DFT results

Within r2SCAN, an O atom (of a hydroxyl; neighbours Ga at 1.89 Å (which has 5 O); H at 0.963 Å; 0.96 Å from the defect) at interstitial H (charge -1; as a hydroxyl; nearest metals Ga at 2.4 Å, Zn at 2.7 Å, Ga at 2.8 Å, Ga at 3.0 Å and Ga at 3.0 Å) in a-GaZnO (Ga:Zn = 2:1) (remark: such values missed their lab check; a learned potential made the glass; metals trap two of the electrons) is found to have a ¹⁷O quadrupole coupling constant (C_Q) of -7.56 MHz and an EFG asymmetry parameter η of 0.59. Within DD-PBE0 on HSE06 geometries, a boron vacancy in h-boron nitride (at the measured lattice, charge 0, spin 1/2, about C2v symmetry, nucleus: N with 3 B at 1.44 to 1.45 Å, 2.38 Å from the atom with the most spin, mean of 4 alike) (remark: may be spin-contaminated) is found to have an a_iso(¹⁴N) of 13.0 MHz, an axial part b of the ¹⁴N hyperfine interaction (A∥ = a_iso + 2b) of 2.70 MHz and a Voronoi atomic spin population ρ of 0.041 electrons. Within PBEsol (partly with r²SCAN force constants) + T-matrix and Boltzmann transport, W on C's site in C in Fd-3m (charge +2, W relaxed off the site, no free-carrier scattering, 1e20 defects/cm³) (remark: the same calculation in r2SCAN missed its lab check on dopants that give free carriers; from a small supercell, whose images affect the defect strongly) is found to have an average inverse relaxation time for phonon-defect scattering at 4 THz (mass term only) of 30 ns⁻¹, an average inverse relaxation time for phonon-defect scattering at 6 THz (mass term only) of 1500 ns⁻¹, an average inverse relaxation time for phonon-defect scattering at 8 THz (mass term only) of 210 ns⁻¹, an average inverse relaxation time for phonon-defect scattering at 12 THz (mass term only) of 71 ns⁻¹, an average inverse relaxation time for phonon-defect scattering at 16 THz (mass term only) of 54 ns⁻¹ and an average inverse relaxation time for phonon-defect scattering at 24 THz (mass term only) of 80 ns⁻¹. Within r2SCAN, interstitial O in PtAl2 in Fm-3m (another low site, O next to 3 Al, host Pt displaced off the lattice sites, 1.15 Å from the nearest ideal Pt site) is found to have an O Bader charge of -1.76 e and an oxygen atomic volume V from Bader partitioning of 16.0 Å^3. Within ωB97X-D3(BJ), the AlH(CH₂)(CH₃)···OH product complex formed by gas-phase abstraction from AlH(CH₃)₂ by atomic oxygen (2S+1 = 3) is found to have an entropy relative to the separated reactants at 298 K and 1 bar of -93.7 J/(mol K), an internuclear distance R(Al–O) of the additional bond between the two reactant fragments of 1.72 Å, a Mayer bond order (MBO) of the additional Al–O bond linking the reactants of 1.16, a Σq_Hirshfeld (atoms of reactant 1) of 0.42 e and a net unpaired spin population on the atoms from the first reactant of 1.96. The reaction 1/2 Cl2(g) → Cl(surface) on In₀.₅Ga₀.₅As(110) + 5.5 Cl/nm² (adsorbed on the bare surface) (cell area 1.46 nm²) was studied in RPBE//r²SCAN+rVV10 (remark: r2SCAN+rVV10 missed its lab check on metals; a rebuilt layer, which a real surface needn't reach; the alloy is an ordered stand-in), where its mean energy change of the reaction on going from zero to this coverage equals -1.52 eV and its mean energy change of the reaction on going from 4.1 nm⁻² to this coverage equals -1.69 eV. Within HSE06, an O interstitial near where Al₂SiO₅ meets the (0001) face of GaN (at 1.3 Å from interface 2 into amorphous Al₂SiO₅ (GaN (0001̄), N face, against Al₂SiO₅), q = +2: bonded to 2 Al + 1 Si, q = -2: bonded to 3 Al) (remark: one site in one model; includes a wider rearrangement of the stack; the defect moves or rebonds away from this site; its depth differs with its charge; this method missed its lab check) is found to have a Hubbard U of the defect level, U_eff, with q = -1 as the middle charge state of -2.06 eV. Arsenic at an interstitial site in monoclinic gallium oxide (defect charge +5, conc. 1E20 cm-3, temp. 300 K, relaxation-time approx., w/o free-carrier scattering) was studied in PBEsol (partly with r²SCAN force constants) + T-matrix and Boltzmann transport (remark: the same calculation in r2SCAN missed its lab check on dopants that give free carriers; the defect's scattering is probably a little low), where its frequency below which phonons contribute 50% of κ_L equals 1.5 THz and its phonon mean free path ℓ at which the normalised accumulated κ is 50% equals 100 nm. An oxygen vacancy adjacent to a lanthanum-on-hafnium substitution in hafnon (hafnium silicate) (charge -2, spin 1/2, about Cs symmetry, nucleus: Hf with 7 O at 2.10 to 2.28 Å, with the most spin) was studied in DD-PBE0 on HSE06 geometries (remark: hardly checked against measurements for such a metal; the orbital term is left out, and may be large; the isotropic part lacks core polarization), where its isotropic hyperfine coupling constant of ¹⁷⁷Hf equals 168 MHz and its ¹⁷⁷Hf anisotropic hyperfine parameter b (A∥ = a + 2b) equals 14.0 MHz. A Zr atom (in C11H24N3Zr; bonded to 3 N and 5 C, and to O of the surface) of reacted ZrCp(NMe2)3 (turned into C11H24N3Zr (with H from the slab, on O)) on β-Si₃N₄ (0001) with surface densities of 6.0 nm⁻² for OH and 6.0 nm⁻² for NH (coverage = 0.67/nm2) was studied in r²SCAN+rVV10 (remark: the surface is metastable, as it has a lower form; other products may be lower), where its length of the shortest zirconium–nitrogen bond equals 2.06 Å, its maximum bond distance r_max(Zr–N) equals 2.52 Å, its length of the shortest zirconium–carbon bond equals 2.52 Å, its maximum bond distance r_max(Zr–C) equals 2.56 Å, its distance from adsorbate Zr to the bonded surface O atom equals 2.25 Å and its height z (z = 0 at the top heavy atom of the adsorbate-free surface) equals 2.4 Å. Within RPBE, an O vacancy near the interface of GeO2 on Ge(001) (model 2) (1.5 Å into the Ge from interface 1, total charge 0, reaction: Ge-Ge + H2O → Ge-OH + H-Ge) (remark: one path at one site in one model; not checked against measurements) is found to have an E_a (forward) of 2.20 eV. Within r²SCAN+rVV10 on r²SCAN geometries, an extra Ga atom in amorphous La2O3 (Fermi level at mid-gap) (remark: not checked against measurements; a learned potential made the glass) is found to have a most stable charge state of 3 e.